Computed values

We ran transition-state theory on ωB97M-V//r2SCAN+rVV10 on the reaction O-Ni(C5H5)* + N2H4 → O-Ni(NHNH2)* + CpH (co-reactant's ligand exchange; following O-H* + NiCp2 → O-Ni(C5H5)* + CpH; the grafted Ni is bonded to one O of the surface) on OH-terminated α-cristobalite SiO₂(101), 4.9 single SiOH/nm² (surface supercell of 1.63 nm²) (remark: r2SCAN+rVV10 missed its lab check on barriers) and found that its log10 of the rate constant in s⁻¹ from the adsorbed state at 400 °C is -0.8.
When the reaction SiH2Cl2(g) → SiHCl2* + H* (dissociative adsorption) at the two atoms of one dimer (bare Si and bare Si) on adsorbate-free Si(001)-(2×1) with one As atom immediately below the reaction site (surface supercell of 2.36 nm²) is calculated with transition-state theory on r2SCAN+rVV10 (remark: this method missed its lab check on barriers), the log10 of the rate constant in s⁻¹ from the adsorbed state at 800 °C is 10.2 and the log10 of the rate constant in s⁻¹ from the adsorbed state at 1000 °C is 10.5.
We ran transition-state theory on rev-vdW-DF2//r2SCAN+rVV10 on the reaction AsH2C(CH3)3(g) → AsHC(CH3)3* + H* (dissociative adsorption; AsHC(CH3)3 goes to the Ga atom and H to the P atom) at the two atoms of one dimer (bare Ga and bare P) on GaP(001)-2×4 mixed-dimer surface, clean (simulation cell of area 2.36 nm²) (remark: r2SCAN+rVV10 missed its lab check on barriers) and found that its log10 of the rate constant (s⁻¹) for reaction from the adsorbed state at 400 °C is 7.2, its log10 of the rate constant (s⁻¹) for reaction from the adsorbed state at 550 °C is 8.2 and its log10 of the rate constant (s⁻¹) for reaction from the adsorbed state at 700 °C is 9.0.
We ran transition-state theory on rev-vdW-DF2//r2SCAN+rVV10 on the reaction SiHCl2* → SiCl2* + H* (decomposition of an adsorbed fragment; the group's H moves to a surface Si atom that is three or more bonds from its site, and its Si atom bonds to a surface Si atom that is two bonds from its site) at the two atoms of one dimer (Si-SiHCl2 and Si-H) on otherwise bare Si(001)-(2×1) (surface supercell of 2.36 nm²) (remark: r2SCAN+rVV10 missed its lab check on barriers; a lower path may exist; the reference surface relaxed to a lower form) and found that its log10 of the rate coefficient for crossing the barrier, in s⁻¹, at 400 °C is 2.4, its log10 of the rate coefficient for crossing the barrier, in s⁻¹, at 600 °C is 4.8, its log10 of the rate coefficient for crossing the barrier, in s⁻¹, at 800 °C is 6.2 and its log10 of the rate coefficient for crossing the barrier, in s⁻¹, at 1000 °C is 7.2.
We ran transition-state theory on rev-vdW-DF2//r2SCAN+rVV10 on the reaction SiH2Cl* → SiHCl* + H* (decomposition of an adsorbed fragment; the group's H moves to a surface Si atom that is three or more bonds from its site, and its Si atom bonds to a surface C atom that is two bonds from its site) at the two atoms of one dimer (Si-SiH2Cl and Si-Cl) on otherwise clean Si(001)-2×1 with one C atom occupying the closest equivalent top site that is not bonded to the site (surface supercell of 2.36 nm²) (remark: r2SCAN+rVV10 missed its lab check on barriers; a lower path may exist; the reference surface relaxed to a lower form) and found that its log10 of the rate coefficient for crossing the barrier, in s⁻¹, at 400 °C is 2.3.
When the reaction AlCl3(g) → AlCl2* + Cl* (dissociative adsorption; AlCl2 goes to the N rest atom and Cl to the Al adatom) at an adatom and the nearest rest atom (bare Al and bare N) on 2×2 Al-adatom reconstruction of clean AlN(0001̄) (simulation cell of area 1.00 nm²) is calculated with transition-state theory on rev-vdW-DF2//r2SCAN+rVV10 (remark: r2SCAN+rVV10 missed its lab check on barriers), the log10 of the rate constant (s⁻¹) for reaction from the adsorbed state at 1100 °C is 11.4, the log10 of the rate constant (s⁻¹) for reaction from the adsorbed state at 1350 °C is 11.7 and the log10 of the rate constant (s⁻¹) for reaction from the adsorbed state at 1600 °C is 12.0.
When the reaction O-H* + O-ZnMe* → (O)2Zn* + CH4 (later ligand exchange; following O-H* + ZnMe2 → O-ZnMe* + CH4; the grafted Zn is bonded to one O and one OH of the surface) on hydroxylated wurtzite ZnO(0001), with 5.6 bridging OH per nm² (1.08 nm² cell) is calculated with transition-state theory on RPBE//r2SCAN+rVV10 (remark: r2SCAN+rVV10 missed its lab check on barriers; may be largely strain; the polar slab has an unscreened field), the log_10 of the elementary rate constant k in s⁻¹ for passage over the barrier at T = 100 °C is -9.1, the log_10 of the elementary rate constant k in s⁻¹ for passage over the barrier at T = 200 °C is -4.7, the log_10 of the elementary rate constant k in s⁻¹ for passage over the barrier at T = 300 °C is -1.8 and the log_10 of the elementary rate constant k in s⁻¹ for passage over the barrier at T = 400 °C is 0.2.
We ran transition-state theory on RPBE//r2SCAN+rVV10 on the ligand transfer O* + COCl2 → O-COCl* + Cl*, which hands Cl to a top Al atom (originally bonded to 3 O) on uncovered amorphous Al₂O₃ surface (cell area 1.11 nm²) (remark: not checked against measurements; a higher saddle may lie on the way; one patch of a glass that a learned potential made; the ligand ends on another atom; the saddle covers only a later part of the step) and found that its log10 of the rate constant (s⁻¹) from the adsorbed state at 150 °C is 5.1, its log10 of the rate constant (s⁻¹) from the adsorbed state at 250 °C is 6.6 and its log10 of the rate constant (s⁻¹) from the adsorbed state at 350 °C is 7.6.
We ran transition-state theory on HSE06-D3(BJ)//r2SCAN+rVV10 on the reaction SnH4(g) → SnH3* + H* (dissociative adsorption; SnH3 goes to the Sn atom and H to the Ge atom) at the two atoms of one dimer (bare Ge and bare Sn) on clean germanium (001) surface with a 2×1 reconstruction (surface supercell of 2.56 nm²) (remark: r2SCAN+rVV10 missed its lab check on barriers; one fragment hasn't reached its own site) and found that its log10 of the rate constant in s⁻¹ from the adsorbed state at 300 °C is 10.4, its log10 of the rate constant in s⁻¹ from the adsorbed state at 400 °C is 10.6 and its log10 of the rate constant in s⁻¹ from the adsorbed state at 500 °C is 10.8.
We ran transition-state theory on rev-vdW-DF2//r2SCAN+rVV10 on the reaction In (adatom) + As (top layer) → In (top layer) + As (adatom) (an adatom's exchange into the top layer) on clean Si(001)-2×1, with its top layer of As (2.36 nm² cell) (remark: not checked against measurements; a higher saddle may lie on the way) and found that its log10 of the rate coefficient for crossing the barrier, in s⁻¹, at 400 °C is 1.9, its log10 of the rate coefficient for crossing the barrier, in s⁻¹, at 600 °C is 4.3, its log10 of the rate coefficient for crossing the barrier, in s⁻¹, at 800 °C is 5.8 and its log10 of the rate coefficient for crossing the barrier, in s⁻¹, at 1000 °C is 6.8.
When the reaction O-H* + O-Sn(OMe)3* → (O)2Sn(OMe)2* + MeOH (later ligand exchange; following O-H* + Sn(OMe)4 → O-Sn(OMe)3* + MeOH; the grafted Sn is bonded to one O and one OH of the surface) on hydroxylated (110) face of rutile SnO₂ with 4.7 terminal OH and 4.7 bridging OH per nm² (surface supercell of 1.29 nm²) is calculated with transition-state theory on ωB97M-V//r2SCAN+rVV10 (remark: r2SCAN+rVV10 missed its lab check on barriers; a lower path may exist; sensitive to the slab's thickness; the products lie above the transition state; the starting surface has a lower form), the log10 of the rate coefficient for crossing the barrier, in s⁻¹, at 100 °C is 5.7, the log10 of the rate coefficient for crossing the barrier, in s⁻¹, at 200 °C is 7.2, the log10 of the rate coefficient for crossing the barrier, in s⁻¹, at 300 °C is 8.1 and the log10 of the rate coefficient for crossing the barrier, in s⁻¹, at 400 °C is 8.8.
When the reaction H* + H* → H2(g) (recombinative desorption) at two top atoms that face each other across a trough (Ga-H and Sb-H) on GaSb (110) surface, otherwise clean (surface supercell of 1.58 nm²) is calculated with transition-state theory on rev-vdW-DF2//r2SCAN+rVV10 (remark: r2SCAN+rVV10 missed its lab check on barriers), the log10 of the rate coefficient for crossing the barrier, in s⁻¹, at 400 °C is 9.6, the log10 of the rate coefficient for crossing the barrier, in s⁻¹, at 550 °C is 10.2 and the log10 of the rate coefficient for crossing the barrier, in s⁻¹, at 700 °C is 10.6.